First-principles data

Compound & Symmetry & Method & Result \\
\hline
Zr$_4$C$_5$ & I4/m, no. 87 & MACE-MPA-0 (machine-learned potential) & G$_H$ 93.27 GPa; isotropic Young's modulus in the Voigt–Reuss–Hill (VRH) scheme 237.0 GPa; single-crystal elastic constant C11 276.9 GPa; single-crystal elastic constant C12 89.79 GPa; single-crystal elastic constant C13 124.0 GPa; single-crystal elastic constant C33 332.7 GPa \\
Y$_4$Hf$_3$ZrAs$_4$ & C2/m, no. 12 & PET-OMat-S (machine-learned potential) & G$_H$ 51.57 GPa; isotropic Young's modulus in the Voigt–Reuss–Hill (VRH) scheme 130.3 GPa; Hill-averaged Poisson ratio 0.264; speed of sound (longitudinal, polycrystalline) 4.468 km s⁻¹; transverse elastic wave velocity in the polycrystal 2.532 km s⁻¹; Debye temperature (elastic) 298.9 K \\
K$_2$BiIO$_6$ & Fm-3m, no. 225 & MACE-MPA-0 (machine-learned potential) & G$_H$ 51.74 GPa; isotropic Young's modulus in the Voigt–Reuss–Hill (VRH) scheme 132.1 GPa; single-crystal elastic constant C11 197.6 GPa; single-crystal elastic constant C12 48.60 GPa; single-crystal elastic constant C44 40.38 GPa; Hill-averaged Poisson ratio 0.276 \\
Ba$_2$AgAuSb$_2$ & Pc, no. 7 & PET-MAD-S 1.6 (machine-learned potential) & G$_H$ 26.06 GPa; isotropic Young's modulus in the Voigt–Reuss–Hill (VRH) scheme 65.72 GPa; highest zone-center phonon frequency of the computed cell 155.7 cm⁻¹; mixing enthalpy with respect to I41md BaAgSb and I41md BaAuSb 1.758 meV per atom; Hill-averaged Poisson ratio 0.261; speed of sound (longitudinal, polycrystalline) 3.351 km s⁻¹ \\
Ag$_2$CdSnSe$_3$S & Pm, no. 6 & PET-OMAD-S (machine-learned potential) & G$_H$ 9.00 GPa; isotropic Young's modulus in the Voigt–Reuss–Hill (VRH) scheme 25.45 GPa; highest zone-center phonon frequency of the computed cell 248.6 cm⁻¹; mixing enthalpy with respect to Pm Ag$_2$CdSnS$_4$ and Pm Ag$_2$CdSnSe$_4$ 15.83 meV per atom; Hill-averaged Poisson ratio 0.415; speed of sound (longitudinal, polycrystalline) 3.312 km s⁻¹ \\
Sr$_2$Ag$_2$SiGe & P4mm, no. 99 & PET-MAD-S 1.6 (machine-learned potential) & G$_H$ 26.26 GPa; isotropic Young's modulus in the Voigt–Reuss–Hill (VRH) scheme 66.68 GPa; single-crystal elastic constant C11 80.87 GPa; single-crystal elastic constant C12 23.37 GPa; single-crystal elastic constant C13 39.62 GPa; single-crystal elastic constant C33 67.64 GPa \\
ScPt$_2$Ga & P6$_3$/mmc, no. 194 & PET-MAD-S 1.6 (machine-learned potential) & G$_H$ 58.47 GPa; isotropic Young's modulus in the Voigt–Reuss–Hill (VRH) scheme 155.3 GPa; single-crystal elastic constant C11 249.2 GPa; single-crystal elastic constant C12 126.7 GPa; single-crystal elastic constant C13 97.00 GPa; single-crystal elastic constant C33 224.8 GPa \\
Ag8In3Sn & Imm2 & SevenNet-0 (machine-learned potential) & G$_H$ 10.83 GPa; isotropic Young's modulus in the Voigt–Reuss–Hill (VRH) scheme 30.89 GPa; highest zone-center phonon frequency of the computed cell 130.2 cm⁻¹; mixing enthalpy with respect to Cmcm Ag$_2$In and Cmcm Ag$_2$Sn -1.489 meV per atom; Hill-averaged Poisson ratio 0.426; speed of sound (longitudinal, polycrystalline) 3.019 km s⁻¹ \\
CaZn3O4 & R-3m & PBEsol & G$_H$ 58.13 GPa; isotropic Young's modulus in the Voigt–Reuss–Hill (VRH) scheme 156.1 GPa; single-crystal elastic constant C11 256.9 GPa; single-crystal elastic constant C12 134.7 GPa; single-crystal elastic constant C13 109.4 GPa \\
Cd$_2$HgSe$_2$S & Cm, no. 8 & Stillinger-Weber (force field) & G$_H$ 29.16 GPa; isotropic Young's modulus in the Voigt–Reuss–Hill (VRH) scheme 74.59 GPa; highest zone-center phonon frequency of the computed cell 355.6 cm⁻¹; Hill-averaged Poisson ratio 0.279; speed of sound (longitudinal, polycrystalline) 3.872 km s⁻¹; transverse elastic wave velocity in the polycrystal 2.143 km s⁻¹ \\
SrPbSO6 & P312 & PBEsol & G$_H$ 41.28 GPa; isotropic Young's modulus in the Voigt–Reuss–Hill (VRH) scheme 108.7 GPa; single-crystal elastic constant C11 211.6 GPa; single-crystal elastic constant C12 122.8 GPa; single-crystal elastic constant C13 48.49 GPa \\
BaSrCd$_4$Ag$_2$Zn$_2$ & Amm2, no. 38 & MACE-MPA-0 (machine-learned potential) & G$_H$ 13.44 GPa; isotropic Young's modulus in the Voigt–Reuss–Hill (VRH) scheme 35.69 GPa; highest zone-center phonon frequency of the computed cell 144.6 cm⁻¹; mixing enthalpy with respect to I4mm BaCd$_2$AgZn and I4mm SrCd$_2$AgZn 1.732 meV per atom; Hill-averaged Poisson ratio 0.328; speed of sound (longitudinal, polycrystalline) 2.822 km s⁻¹ \\
gallium orthoniobate (GaNbO$_4$) & P2$_1$2$_1$2, no. 18 & PET-OMAD-S (machine-learned potential) & G$_H$ 53.11 GPa; isotropic Young's modulus in the Voigt–Reuss–Hill (VRH) scheme 144.7 GPa; Hill-averaged Poisson ratio 0.363; speed of sound (longitudinal, polycrystalline) 6.495 km s⁻¹; transverse elastic wave velocity in the polycrystal 3.015 km s⁻¹; Debye temperature (elastic) 458.3 K \\
Zn2SiO4 & P-3m1 & PET-OMAD-S (machine-learned potential) & G$_H$ 30.23 GPa; isotropic Young's modulus in the Voigt–Reuss–Hill (VRH) scheme 84.48 GPa; single-crystal elastic constant C11 153.7 GPa; single-crystal elastic constant C12 128.0 GPa; single-crystal elastic constant C13 95.08 GPa; single-crystal elastic constant C33 327.4 GPa \\
CsCaAs & P4/nmm, no. 129 & PET-OMAD-S (machine-learned potential) & G$_H$ 11.93 GPa; isotropic Young's modulus in the Voigt–Reuss–Hill (VRH) scheme 30.26 GPa; single-crystal elastic constant C11 44.50 GPa; single-crystal elastic constant C12 8.20 GPa; single-crystal elastic constant C13 14.10 GPa; single-crystal elastic constant C33 34.12 GPa \\
AgHg$_2$InTe$_2$Se$_2$ & Fmm2, no. 42 & PET-MAD-S 1.6 (machine-learned potential) & G$_H$ 11.81 GPa; isotropic Young's modulus in the Voigt–Reuss–Hill (VRH) scheme 32.40 GPa; highest zone-center phonon frequency of the computed cell 184.9 cm⁻¹; mixing enthalpy with respect to I-42m AgHg$_2$InSe$_4$ and I-42m AgHg$_2$InTe$_4$ 9.911 meV per atom; Hill-averaged Poisson ratio 0.372; speed of sound (longitudinal, polycrystalline) 2.925 km s⁻¹ \\